Simulation summary

a-InGaZnO4 model prepared by cooling at 270 K/ps, O atom (neighbours Zn at 1.91 Å (which has 4 O), In at 2.10 Å (5 O), Zn at 2.14 Å (5 O), In at 2.31 Å (5 O)), defect-free, quenched sample 7, 1 eV broadening, energy scale calibrated to ZnO's measured peak
functional: r2SCAN with half a core hole
remark: such values missed their lab check; a learned potential made the glass
photon energy at which the O K-edge absorption cross section first reaches 0.25 Mb: 531.03 eV
O K-edge XAS centroid (528–548 eV): 538.70 eV
1st peak energy in O K-XANES (of 2 peaks): 535.7 eV
energy of the 2nd of 2 peaks in the O K-edge XANES: 538.4 eV